Simulation summary

Formula & System & Theory & Remark & Reaction energy of the ligand's uptake [eV] \\
\hline
fluorinated monoclinic ZrO2(-111), with 18.0 F per nm² & reaction Zr(OiPr)3* + F* + iPrOH(g) → Zr(OiPr)4* + HF(g) at a top Zr atom (originally bonded to 6 F; already out on the surface, 6.4 Å from its lattice site), in a rebuilt form of the surface, 1.33 nm² cell & HSE06-D3(BJ)//r2SCAN+rVV10 & not checked against measurements; includes a rearrangement of the surface; the surface has many rebuilt forms, and lower ones may exist; the surface is metastable, as it has a lower form & 0.21 \\
β-ZrF$_4$(100) bearing one additional ZrF$_4$ unit & reaction Zr(N2H4)* + N2H4(g) → Zr(N2H4)2* at the added Zr atom (originally bonded to 6 F), surface area of 1.54 nm² per cell & rev-vdW-DF2//r2SCAN+rVV10 & not checked against measurements; a state may be metastable & -1.30 \\